Simulation summary

A Ga atom (neighbours O at 1.87, 1.93, 1.98 and 2.02 Å; H at 1.79 Å; nearest metal Ga at 2.83 Å; 1.74 Å from the defect) at an O vacancy holding one H (charge 0; as H on metal; the missing O was bonded to 3 Ga; nearest metals Ga at 1.7 Å, Ga at 1.7 Å, Ga at 2.0 Å, Ga at 3.3 Å and Zn at 3.4 Å) in a-Ga-Zn-O (cation ratio Ga:Zn = 2:1) was studied in HSE06 on r2SCAN geometries (remark: not checked against measurements; a learned potential made the glass; this method's Ga and In couplings were 30 to 70% too small in two measured radicals; the isotropic part lacks core polarization; this form is never the stable one in HSE06), where its isotropic hyperfine coupling a$_{iso}$ of gallium-69 equals 99.0 MHz, its principal value of A(⁶⁹Ga) with the smallest magnitude equals 84.0 MHz, its ⁶⁹Ga HFC tensor principal value of intermediate magnitude equals 85.0 MHz and its largest-magnitude principal value of the ⁶⁹Ga hyperfine tensor equals 129 MHz.